DFT results

HSE06 run on BeSeO3·H2O (P212121), interstitial Be finished: transition level above valence band (+2/+1) = 2.57 eV, transition level below conduction band (+2/+1) = 4.01 eV, transition level above valence band (+1/0) = 2.89 eV, transition level below conduction band (+1/0) = 3.69 eV, transition level above valence band (0/-1) = 4.38 eV, transition level below conduction band (0/-1) = 2.19 eV
r²SCAN+rVV10 run on GaSe2 (P1) finished: volume = 25 Å³ per atom
r²SCAN+U run on NaFeZr2F11 (C2/m), (11-1) surface plane, FeF2-terminated, with F beneath, from the bulk band edges finished: ionization energy = 5.9 eV
r2SCAN run on Y2SiO4(CO3) (P-1), neutral Si vacancy, Si-rich finished: formation energy = 12.9 eV
r²SCAN+rVV10 with HSE06 band edges run on Ba13Sn8Si6As22 (I-42m), K on the Ba site, Wyckoff 2a (0, 0, 0), at the chemical potential limit that most favors the defect finished: formation energy with Fermi level at valence band top (charge 0) = 0.65 eV, formation energy with Fermi level at valence band top (charge -1) = 0.68 eV
r2SCAN run on ZnCoPdO4 (Imma) finished: theoretical band gap = 0.3 eV
HSE06 run on orthorhombic perovskite lanthanum yttriate, (010) surface plane, terminated by half a layer of LaO, with O beneath, from the bulk band edges finished: electron affinity = -1.8 eV
HSE06 run on HfZrO4 (Pc), La on Hf's site next to Ta on Hf's site, an ordered alloy (remark: the host may rearrange around La_Hf–Ta_Hf(+2); the host may rearrange around La_Hf(+1)) finished: binding energy (positive if they attract) (La_Hf(+1) + Ta_Hf(+1) → La_Hf–Ta_Hf(+2)) = -0.04 eV
r2SCAN run on LaZn2Al (Cmcm), (110) surface plane, terminated by 2 Zn, with Al beneath finished: work function = 4.2 eV
r²SCAN+rVV10 run on ZnSnSb0.208P1.792 (I-42d), random mixed crystal finished: mixing energy = 17.0 meV/atom, interaction parameter = 0.365 eV per shared site, density = 4.75 g/cm³, volume above Vegard's law = -0.1 %
r²SCAN+rVV10 run on AuSb2F12 (P-1), (001) surface plane, F-terminated, with F and SbF beneath finished: surface energy = 0.1 J/m²
r2SCAN run on SrBiO2Br (Cmcm), (130) surface plane, BiO2Br-terminated, with Sr beneath, from the bulk band edges finished: electron affinity = 1.7 eV
r²SCAN with HSE06 band edges run on Ga7BN8 (Cm), N-on-B antisite, growth conditions most conducive to defect formation finished: formation energy with Fermi level in mid gap = 6.21 eV
r2SCAN run on MgB2C2 (Pnnm), (010) surface plane, terminated by half a layer of Mg, with BC beneath, from the bulk band edges finished: ionization energy = 2.4 eV
r²SCAN+U run on V0.25Mn0.75O2 (P4_2/mnm), random mixed crystal finished: mixing energy = -8.3 meV/atom, interaction parameter = -0.133 eV per shared site, density = 5.06 g/cm³, volume above Vegard's law = 0.1 %
r²SCAN+rVV10 with HSE06 band edges run on Au2O(SeO3)2 (Pba2), O vacancy, site 2a at 0 0 0.69 finished: zero phonon line (hole capture at charge -1) = 2.29 eV, relaxation energy (hole capture at charge -1) = 0.47 eV, mean phonon energy (hole capture at charge -1) = 52 meV, classical barrier to nonradiative capture (hole capture at charge -1) = 1.78 eV, emission peak if radiative (hole capture at charge -1) = 1.82 eV, emission width at 300 K (hole capture at charge -1) = 0.42 eV
r2SCAN run on hP6-tungsten diboride, (0001) surface plane, B-terminated, with B beneath finished: work function = 5.1 eV
r²SCAN+U run on Ni0.875Mg0.125WO4 (P2/c), random mixed crystal finished: mean sizes of spin moments in atomic spheres (Ni) = 1.71 μB
HSE06 run on Cu2CdGeTeSe3 (Cm), (110) surface plane, terminated by half a layer of Te, with Cu beneath, from the bulk band edges finished: electron affinity = 4.8 eV
r²SCAN+rVV10 run on Cs3SbS3 (P2_13), (210) surface plane, Cs-terminated, with 2 S beneath finished: theoretical gap at face = 0.00 eV
r²SCAN with HSE06 band edges run on LBGO stillwellite (P3_1), Be on the B site finished: emission width at 300 K (electron capture at charge 0) = 0.88 eV
r²SCAN+rVV10 with HSE06 band edges run on h-BN (P63/mmc), interstitial F (remark: further charges may be stable) finished: unpaired electrons (charge 0) = 1, unpaired electrons (charge -1) = 0.00
r²SCAN with HSE06 band edges run on beta-ruthenium tetraphosphide, Se on the P site, 2i, frac. coords. 0.18 0.16 0.78, growth conditions minimizing the defect's E_form (remark: further charges may be stable) finished: formation energy with Fermi level in mid gap = 0.83 eV
r2SCAN run on germanium(IV) oxide (P4_2/mnm), Sb_{i} migration, rutile, charge state +5 finished: migration barrier (along [0 1 0]) = 2.48 eV, upper bound on the migration barrier (within the (0 0 1) plane) = 2.69 eV, upper bound on the migration barrier (in all three dimensions) = 3.30 eV
HSE06 run on α-aluminum(III) oxide (R-3c), pair made of Ti on the Al site and Zr on the Al site (remark: shallow levels aren't counted) finished: highest stable charge = 2 e, lowest stable charge = -2 e
r²SCAN+rVV10 run on PtGeS4 (C2/m) finished: layer electron affinity = 4.97 eV, layer thickness between outermost nuclei = 2.69 Å, layer spacing in the crystal = 5.63 Å, shortest contact between layers = 3.57 Å
HSE06 run on ZnBe3Te4 (P-43m), Zn-on-Te antisite finished: transition level above valence band (+2/+1) = 0.61 eV, transition level below conduction band (+2/+1) = 2.10 eV, transition level above valence band (+1/0) = 1.26 eV, transition level below conduction band (+1/0) = 1.46 eV, transition level above valence band (0/-1) = 1.56 eV, transition level below conduction band (0/-1) = 1.15 eV
HSE06 run on Na3OCl (Pm-3m), (210) surface, ending in Na2O over NaCl, from the bulk band edges finished: electron affinity = 1.2 eV
r2SCAN run on La1.75Gd0.25O3 (Ia-3), random mixed crystal finished: mixing energy = 5.7 meV/atom, interaction parameter = 0.129 eV per shared site, net spin moment = 0.00 μB/atom, density = 6.07 g/cm³, volume above Vegard's law = 0.0 %
DD-RSH-CAM run on BaNb2O4 (Pbcm), H interstitial defect (remark: further charges may be stable) finished: transition level above valence band (+1/-1) = 0.05 eV, transition level below conduction band (+1/-1) = 1.52 eV
r2SCAN run on ruthenia (P4_2/mnm), (101) surface plane, O-terminated, with Ru beneath finished: outer atoms move out from slab middle (O) = -0.09 Å
r²SCAN with HSE06 band edges run on ordered Sc2Se0.5S2.5 (C2/m), Sc vacancy, 4i, frac. coords. 0.49 0 0.73, growth conditions minimizing the defect's E_form (remark: further charges may be stable) finished: formation energy with Fermi level at valence band top (charge +1) = 1.07 eV, formation energy with Fermi level at valence band top (charge -1) = 2.50 eV, formation energy with Fermi level at valence band top (charge -2) = 3.12 eV, formation energy with Fermi level at valence band top (charge -3) = 3.93 eV